First-principles data

compound & space group & case & functional & net magnetic moment μ [Bohr magnetons per atom] \\
\hline
ordered NaMnP$_{0.5}$As$_{0.5}$ & P4mm & ferromagnetic configuration & DFT-PBEsol & 0.48 \\
TiAu$_{2}$ & I4/mmm & under biaxial strain of +1.6% in the (001) plane & DFT-PBE & 0.10 \\
Nb$_{2}$MnB$_{2}$ & P4/mbm & - & DFT (LDA) & 0.06 \\
LaCo$_{3}$NiB & P6/mmm & - & DFT-PBE & 0.35 \\